β-(AlxGa1−x)2O3 (x = 0.125)/β-(AlxGa1−x)2O3 (x = 0.75) heterostructure on β-Al0.25Ga1.75O3(010) / a dielectric-dependent hybrid with spin–orbit coupling (remark: this method failed a lab check: barrier for holes) / band offset VBM(β-Al0.25Ga1.75O3) − VBM(β-Al1.5Ga0.5O3) 0.178 eV
TiRu on β-Ga2O3(100) / DFT (r2SCAN) / interfacial energy -3.14 J m⁻²
P63/mmc WB2(10-12) on Fm-3m MgO(100) / r²SCAN+rVV10 (remark: this method failed a lab check: work of separation) / interfacial work of separation 1.27 J m⁻²
hexagonal WC(10-10)/sulvanite-type Cu3TaTe4(110) / r²SCAN+rVV10 with HSE06 band edges (remark: this method failed a lab check: a barrier's change between two metals on one substrate) / Schottky barrier height for electrons 1.11 eV / Schottky barrier height for holes 0.52 eV
P-4m2 InGaAs2(112) [zincblende (110)] on P-3m1 TiS2(0001) / r²SCAN+rVV10 with HSE06 band edges / band offset VBM(InGaAs2) − VBM(TiS2) -0.21 eV / band offset CBM(InGaAs2) − CBM(TiS2) -0.26 eV
film of monoclinic HfZrO4(001) [ferroelectric hafnia (100)] on trigonal Ge2Sb2Te5(0001) / r²SCAN+rVV10 / interfacial work of separation 0.33 J m⁻² / shortest interatomic distance across the interface 3.20 angstrom / dipole-induced potential shift at the interface 0.19 eV
Lu3W on an Al2O3 substrate / DFT (r2SCAN) (remark: a learned potential made the glass; this method failed a lab check: effective work function on HfO₂) / effective metal work function 3.442 eV
film of rhombohedral Sb(0001) on M-GdNbO4(010) / r²SCAN+rVV10 (remark: this method failed a lab check: work of separation) / interfacial work of separation 0.36 J m⁻²
film of La5Si3 on Si(100), with interfacial Li / r²SCAN with HSE06 band edges (remark: this method failed its lab check) / Schottky barrier height for electrons 0.18 eV / Schottky barrier height for holes 0.94 eV
largely disordered Hf3Pt on a ZrO2 substrate, with 4.5 interfacial O atoms per nm² / r²SCAN with HSE06 band edges (remark: a learned potential made the glass; doubtful) / Schottky barrier height for holes 4.278 eV
ErGa2 on Ge(001) / r²SCAN with HSE06 band edges (remark: this method failed its lab check; 4f levels left out) / Schottky barrier height for electrons 0.34 eV / Schottky barrier height for holes 0.31 eV
film of BeAu on Si(111) / r²SCAN with HSE06 band edges (remark: this method failed its lab check) / Schottky barrier height for electrons 0.62 eV / Schottky barrier height for holes 0.50 eV